Calculated properties

SevenNet-0 (machine-learned potential) predicts that Mg$_{4}$Zr$_{4}$Pd$_{7}$Pt in No. 8 has a V/N of 18 Å³ per atom. HSE06 gives Sc$_{4}$RhCo$_{2}$Hg in No. 166 (biaxial ε$_{∥}$ = +2.4%, (0001) plane) a calculated E$_{g}$ of 0.0 eV. PBEsol gives Na2PtS2 in Immm (+1.6% uniaxial strain along [010]) (remark: doubtful) an effective mass of electrons of 0.40 mₑ. LDA predicts that a freestanding sheet of zinc bromide (ZnBr$_{2}$) has a conduction band minimum below the vacuum level of 3.6 eV. r2SCAN gives PtCuO$_{2}$ in No. 166 a mass density of 10.92 g/cm3, a mean distance to the closest neighbouring atom of 1.956 Å, a lattice constant a of 2.912 Å, a lattice constant c of 18.05 Å and a mean distance between the copper site and the 6 closest atoms of 1.989 Å. r2SCAN gives BaIr$_{2}$Tl$_{5}$ in No. 71 (under 3 GPa) a DOS within ~0.2 eV of E$_{F}$ of 0.435 states/eV per atom. GFN1-xTB (tight binding) predicts that MoSi7C8 in P3m1 has a V/N of 12 Å³ per atom. HSE06 predicts that Al$_{3}$BNP$_{3}$ in No. 8 has a calculated minimum direct band gap of 0.986 eV and a median optical transition energy E$_{med}$ of 5.826 eV.